First-principles data

compound  space group  system  method  remark  result
fluorine incorporated in place of oxygen in the amorphous In2O3 network  -  -  r²SCAN  a learned potential made the glass; not checked against measurements; some sites trap no further electrons; some of its traps are shallow in r2SCAN, and may ionise in a larger cell  standard deviation over sites of the Fermi level at which charge states +1 and -1 have equal formation energy 0.42 eV
the gas-phase dissociation BH2(OiPr) → BH2 + OiPr  -  -  B2GP-PLYP-D3(BJ)//ωB97X-D3(BJ)  not checked against measurements  D_0 6.04 eV
zinc-blende ZnTe  -  arsenic-for-zinc substitution  DD-RSH-CAM  -  shortest As–Te separation, defect charge +1 2.69 Å; Δr(As) from the lattice site, q = +1 0.16 Å; shortest As–Te separation, defect charge 0 2.69 Å; Δr(As) from the lattice site, q = 0 0.94 Å; shortest As–Zn separation, defect charge -1 2.47 Å; Δr(As) from the lattice site, q = -1 0.98 Å
TaCl5(g) + 5 AlI3(g) → Ta(s) + 5 AlClI2(g) + (5/2) I2(g)  -  -  r²SCAN+rVV10//rev-vdW-DF2  this method missed its lab check, putting depositions too far uphill  ΔE_rxn (electronic) 3.99 eV; Gibbs free energy of reaction at 200 °C and 1 bar partial pressure of each gas 2.83 eV; Gibbs free energy of reaction at 300 °C and 1 bar partial pressure of each gas 2.61 eV; Gibbs free energy of reaction at 400 °C and 1 bar partial pressure of each gas 2.37 eV
(110)-cut slab of B1-MgO (Fm-3m) with 10 cationic layers and vacuum on both sides  -  1:1 replacement of oxygen by NH, 2 per side in a 50 Å² (2×2) cell  r²SCAN on r²SCAN+rVV10 geometries  not checked against measurements; sensitive to the arrangement of H  absolute difference in E_vac between the top and bottom surfaces 0.21 eV
diamond cubic Si  -  antimony–carbon defect pair (Sb_Si–C_Si), q = 0, S = 1/2, approximately C_3v symmetry  PBEsol on HSE06 geometries  -  sum of C atomic spin populations 0.21 electrons; sum of Sb atomic spin populations 0.11 electrons; sum of Si atomic spin populations 0.68 electrons
4H-SiC  -  ruthenium-for-carbon substitution, 4H phase, carbon k position, uncharged  PBEsol (partly with r²SCAN force constants) + T-matrix  not checked against measurements; from a small supercell, whose images affect the defect strongly  resonant frequency of phonon–defect scattering 1.9 THz
clean (111) surface of rhodium  -  Cl atom (in ClSi; bonded to Si) of reacted SiH3Cl (split into ClSi (on Rh) and 3 × H (on Rh)), adsorbate coverage of 1.01 per nm²  r²SCAN on r²SCAN+rVV10 geometries  other products may be lower  Bader charge on Cl in the ground state -0.74 e; q_Bader(Cl) with the core hole (hole charge included) -0.07 e; ΔN_Bader of the adsorbate (core-hole state minus ground state, overestimates charge transfer) 0.86
neutral H atom interacting with a neutral Sb atom in vacuum  -  lowest-energy electronic state found  scalar-relativistic r²SCAN  -  HOMO level at 1.2 Å separation -5.83 eV; HOMO level at 1.3 Å separation -5.79 eV; HOMO level at 1.4 Å separation -5.77 eV
elementary step *Al(CH3)2 + *RuCl4 → *Al(CH3)2Cl + *RuCl3 on the Ru(0001) surface  -  -  harmonic transition-state theory on rev-vdW-DF2  this method missed its lab check on barriers; only an estimate, as no saddle converged  log10(kf/s⁻¹) at 200 °C, per site at unit coverages 7.4; log10(kf/s⁻¹) at 300 °C, per site at unit coverages 8.3; log10(kf/s⁻¹) at 400 °C, per site at unit coverages 8.9; common logarithm of the rate constant of the back reaction in s⁻¹ per site, at 300 °C and unit coverages 11.6
bare copper(111)  -  reaction Ru(tmm)(CO)3 → Ru(CO)3* + tmm* (Ru(tmm)(CO)3 = tricarbonyl(trimethylenemethane)ruthenium) at a full inhibitor layer of butanethiol (bound by BuSH → C4H9S* + ½ H2; 6.1 per nm²), surface cell area 1.48 nm², p = 10 Pa  transition-state theory on rev-vdW-DF2//r²SCAN+rVV10  not checked against measurements; a surface atom is drawn up, over an unknown barrier; from a constrained structure, not a true saddle; its electronic state is in doubt; with estimated vibrations  decadic logarithm of the rate coefficient in s⁻¹ for reaction out of the adsorbed state at 250 °C -31.8
cyclo[C(CH2CH3)CH2CH2CHCHCH] surface species on molybdenum (110)  -  -  rev-vdW-DF2  -  ΔZPVE on adsorption -0.14 eV; q_ads (Bader) -1.07 e; adsorbate-induced work function change, one adsorbate per 1.12 nm² -0.92 eV; highest harmonic wavenumber of the adsorbate 3049 cm^-1
Hf5Si4  P41212  -  r²SCAN+rVV10//rev-vdW-DF2  not checked against measurements  harmonic formation free energy at 200 °C -0.852 eV atom⁻¹; harmonic formation free energy at 300 °C -0.849 eV atom⁻¹; harmonic formation free energy at 400 °C -0.846 eV atom⁻¹
clean TiN(100)  -  reaction MoCl5 → MoCl4* + Cl* at a full inhibitor layer of butyltrihydroxysilane (bound by Si(nBu)(OH)3 → SiC4H11O3* + ½ H2; 5.6 per nm²), surface cell area 1.78 nm², p = 10 Pa  transition-state theory on optB88-vdW//r²SCAN+rVV10  not checked against measurements; a surface atom is drawn up, over an unknown barrier; from a constrained structure, not a true saddle; with estimated vibrations  log10 of the reactive sticking probability at 400 °C -41.0
RuAl  Pm-3m  step along [001] on the (110) surface, vicinal (320), terrace width = 10.5 Å, step height = 1 layer, unreconstructed, minimum-energy edge termination (PBEsol, midpoint μ), CN_min = 8 (Al), Al excess vs bulk + terraces = 0.5 atoms/period  PBEsol  -  decrease in step formation energy per step period upon structural relaxation 190 meV; additional missing neighbours per period along the step compared with the terraces (within 3.09 Å) 2; step-edge repeat length 2.98 Å; ledge height 2.11 Å
the gas-phase dissociation Si(OH)2(OEt) → Si(OH)(OEt) + OH  -  -  CCSD(T)//ωB97X-D3(BJ)  not checked against measurements  D_0 3.38 eV